First-principles data

DFT (r2SCAN) run on HgCrPoO₆ in C2/c, No. 15 finished: Bader partial charge averaged over Hg sites = 1.07 e, Bader partial charge averaged over Cr sites = 2.21 e, Bader partial charge averaged over Po sites = 2.51 e, Bader partial charge averaged over O sites = -0.97 e
DFT (r2SCAN) run on HfPdAs2 in P4/nmm finished: Bader partial charge averaged over Hf sites = 1.77 e, Bader partial charge averaged over Pd sites = -0.31 e, Bader partial charge averaged over As sites = -0.73 e
r2SCAN+U run on hexagonal TlNiF₃ in P6₃/mmc, No. 194 finished: Bader partial charge averaged over Tl sites = 0.90 e, Bader partial charge averaged over Ni sites = 1.48 e, Bader partial charge averaged over F sites = -0.79 e
DFT (r2SCAN) run on Ca6EuO(PO4)4 in R-3m finished: Bader partial charge averaged over Ca sites = 1.63 e, Bader partial charge averaged over Eu sites = 1.72 e, Bader partial charge averaged over P sites = 3.87 e, Bader partial charge averaged over O sites = -1.59 e
DFT (r2SCAN) run on Ho₉CSb₅O₄ in P4/n, No. 85 finished: Bader partial charge averaged over Ho sites = 1.83 e, Bader partial charge averaged over C sites = -2.07 e, Bader partial charge averaged over Sb sites = -1.72 e, Bader partial charge averaged over O sites = -1.44 e
DFT (r2SCAN) run on Ni₆IrZn₂ in C2/m, No. 12 finished: Bader partial charge averaged over Ni sites = -0.02 e, Bader partial charge averaged over Ir sites = -0.42 e, Bader partial charge averaged over Zn sites = 0.28 e
DFT (r2SCAN) run on VMoRh₂ in P4/mmm, No. 123 finished: Bader partial charge averaged over V sites = 1.08 e, Bader partial charge averaged over Mo sites = 0.55 e, Bader partial charge averaged over Rh sites = -0.82 e
DFT (r2SCAN) run on V6ZnGa2 in P-1 finished: Bader partial charge averaged over V sites = 0.36 e, Bader partial charge averaged over Zn sites = -0.66 e, Bader partial charge averaged over Ga sites = -0.75 e
DFT (r2SCAN) run on Lu₂Ir₃Si₅ in Ibam, No. 72 finished: Bader partial charge averaged over Lu sites = 1.76 e, Bader partial charge averaged over Ir sites = -2.28 e, Bader partial charge averaged over Si sites = 0.66 e
DFT (r2SCAN) run on Ni₂Pd₄Zn in C2/m, No. 12 finished: Bader partial charge averaged over Ni sites = 0.26 e, Bader partial charge averaged over Pd sites = -0.26 e, Bader partial charge averaged over Zn sites = 0.53 e
r2SCAN+rVV10 run on Ca₃Sb₂Te₂S₄ in R3̄m, No. 166 finished: Bader partial charge averaged over Ca sites = 1.52 e, Bader partial charge averaged over Sb sites = 0.84 e, Bader partial charge averaged over Te sites = -0.38 e, Bader partial charge averaged over S sites = -1.37 e
DFT (r2SCAN) run on Cs3NaIrO4 in C2/c finished: Bader partial charge averaged over Cs sites = 0.82 e, Bader partial charge averaged over Na sites = 0.86 e, Bader partial charge averaged over Ir sites = 1.34 e, Bader partial charge averaged over O sites = -1.16 e